gaseous CrO2(NH2)2, name: diamidodioxochromium
functional: ωB97X-D3(BJ)
remark: a structure keeps a stray imaginary mode
Cr-O distance (center to ligand): 1.545 Å
Cr-N distance (center to ligand): 1.805 Å
N-Cr-N angle: 111 degrees
N-Cr-O angle: 108 degrees
O-Cr-O angle: 114 degrees

clean (010)-oriented NiSi surface (Pnma convention, b shorter than a and c), C atom (bonded to H and 2 C, and to Ni of the surface; one of 2 alike) of intact adsorbed CoCp(CO)2, coverage 0.89 per nm²
functional: RPBE ΔSCF on r2SCAN+rVV10 geometries
remark: not checked against measurements; the thin slab distorts; the surface is metastable, as it has a lower form; partly dissociated, with a bond stretched by over 18%; a bond of the surface opens
core-level C 1s binding-energy shift (relative to C bonded to H, 2 C and Co in gaseous CoCp(CO)2, after adding the adsorbate-free surface's work function): -2.42 eV

the gas-phase ligand exchange GeCl4 + AlH(CH3)2 → GeHCl3 + Al(CH3)2Cl
functional: r2SCAN-D4//ωB97X-D3(BJ)
remark: not checked against measurements
reaction enthalpy at 298 K: -115.6 kJ/mol

gaseous HNC⁺, doublet, cation of: hydrogen isocyanide
functional: ωB97X-D3(BJ)
harmonic wavenumber (mode 1 of 4 in ascending order): 648 cm-1
harmonic wavenumber (mode 2 of 4 in ascending order): 648 cm-1
harmonic wavenumber (mode 3 of 4 in ascending order): 2348 cm-1
harmonic wavenumber (mode 4 of 4 in ascending order): 3573 cm-1

reaction Ru(CH3C(O)CC(CH3)O)(acac)2* → Ru(acac)2* + CH3C(O)CC(CH3)O* on Al-terminated RuAl(100), acac: acetylacetonate
functional: RPBE//rev-vdW-DF2
remark: this method puts whole depositions too far uphill; close to its periodic image, so may depend on the cell's size
reaction energy (each species adsorbed separately): -2.50 eV

Cu (111), bare, reaction C6H9* + H2O → hexyne + OH* at a full inhibitor layer of 3-hexyne (bound by hexyne → C6H9* + ½ H2; 2.7 per nm²), 1.48 nm² cell, gas at 10 Pa
functional: transition-state theory on optB88-vdW//r2SCAN+rVV10
remark: r2SCAN+rVV10 missed its lab check on layers' densities and losses; a higher saddle may lie on the way
Arrhenius activation energy of the reaction from the adsorbed state (250 °C): 0.52 eV
log10 of the rate constant of the reaction from the adsorbed state in s⁻¹ (250 °C): 5.6
log10 of the reverse rate constant in s⁻¹ (250 °C): 3.8
log10 of the reaction probability per collision (250 °C): -6.5

an isolated pair of neutral Mg and Cu atoms, lowest electronic state found
functional: scalar-relativistic r2SCAN
highest occupied orbital energy (0.15 Å apart): -2.88 eV
highest occupied orbital energy (0.2 Å apart): -3.15 eV
highest occupied orbital energy (0.25 Å apart): -2.69 eV
highest occupied orbital energy (0.3 Å apart): -2.22 eV
highest occupied orbital energy (0.35 Å apart): -2.23 eV
highest occupied orbital energy (0.4 Å apart): -2.58 eV

methylated amorphous SiO₂ with 2.8 × 10¹⁴ Si-CH₃/cm² and 1.4 × 10¹⁴ OH/cm² (SiOCH model), MoOCl4 adsorbed, 1.45 nm² cell
functional: transition-state theory on optB88-vdW//r2SCAN+rVV10
remark: not checked against measurements; one patch of a glass that a learned potential made; the slab may have a lower form
Arrhenius activation energy of molecular desorption (250 °C): 0.75 eV
log10 of the rate constant of molecular desorption in s⁻¹ (150 °C): 8.4
log10 of the rate constant of molecular desorption in s⁻¹ (250 °C): 10.2
log10 of the rate constant of molecular desorption in s⁻¹ (350 °C): 11.3
log10 of the rate constant of molecular desorption in s⁻¹ (450 °C): 12.1

the gas-phase dissociation SiHF3 → SiF3 + H
functional: PBE0-D3(BJ)//ωB97X-D3(BJ)
remark: not checked against measurements
bond dissociation energy at 0 K: 4.04 eV

polar Pca2₁ phase of Hf₀.₅Zr₀.₅O₂ with 18.8 cat.% Ge, stress-free, one quasi-random Hf13Zr13Ge6O64 cell, lowest unconstrained path found for polarization reversal in 32 formula units
functional: DFT (PBEsol)
remark: not checked against measurements; the polar phase is strongly distorted
switching barrier: 105.4 meV per formula unit

uncharged aqueous species [Cu(C₃H₆NO₃)(H₂O)₂], T-shaped, singlet, ligand bound by 1 amine N, protonated at alcohol O; ligand, in any protonation state: L-serinate
functional: ωB97M-V/SMD//B3LYP-D4 with 12 explicit outer waters
total intrinsic atomic orbital charge on the outer waters: -0.19 e

Al(CH₃CH(CH₂)CH₃)(Me-amd)(ads) → Al(CH₃CH(CH₂)CH₃)(ads) + Me-amd(ads) on CoAl(110) (Al/Co termination), Me-amd: N,N'-dimethylacetamidinate
functional: harmonic transition-state theory on RPBE//rev-vdW-DF2
log10 of the forward rate constant in s⁻¹ (200 °C): 8.0
log10 of the forward rate constant in s⁻¹ (300 °C): 8.6
log10 of the forward rate constant in s⁻¹ (400 °C): 9.1
log10 of the backward rate constant in s⁻¹ (300 °C, per site at unit coverages): 7.2

reaction chain-C6* → CCCCC* + C* on Si-terminated IrSi(011) (axes b < a < c), chain-C6: a chain of bare carbon atoms
functional: optB88-vdW//rev-vdW-DF2
remark: the same calculation in rev-vdW-DF2 missed its lab check
activation barrier from the adsorbed reactant: 2.22 eV

H2 adsorbed on bare Pt(111), coverage 0.94 per nm², reacted: split into 2 × H (on Pt), 1 H-H bond opened
functional: rev-vdW-DF2
remark: the same calculation in r2SCAN+rVV10 missed its lab check; other products may be lower
reactive adsorption energy from the gas (negative if exothermic): -0.90 eV

reaction NbHCp2* → NbH(Cp)* + (Cp)* on Si-terminated NbSi2(10-12)
functional: harmonic transition-state theory on rev-vdW-DF2
remark: this method missed its lab check on barriers; the barrier may be far too high, as the path may not begin at the reactant's lowest pose; the saddle is mainly another motion than the bond's breaking
log10 of the forward rate constant in s⁻¹ (200 °C): 0.8
log10 of the forward rate constant in s⁻¹ (300 °C): 3.0
log10 of the forward rate constant in s⁻¹ (400 °C): 4.5
log10 of the backward rate constant in s⁻¹ (300 °C, per site at unit coverages): -7.1

polar orthorhombic (Pca21) HfO2, clamped to the polar phase's (101) plane at +2% biaxial strain, in its own lowest orientation
functional: DFT-LDA
remark: not checked against measurements
shortest edge of the pseudocubic cell: 5.008 Å
middle edge of the pseudocubic cell: 5.077 Å
longest edge of the pseudocubic cell: 5.189 Å